{"compound": "Ba-alloyed rock-salt CaO containing 8 Ba in place of Ca per 16 formula units", "system": "SQS, no configurational averaging, zero stress, space group: P1, pseudocubic axes: a ≤ b ≤ c", "method": "DFT-PBEsol", "remark": "not checked against measurements; includes local shifts around the defects", "mean polar displacement Δ_Ca along a [Å]": 0.080, "average polar displacement of Ca along b [Å]": 0.078, "avg. Ca polar shift ∥ c [Å]": 0.140, "polarization P from ionic displacements and formal charges [μC cm⁻²]": 17.0}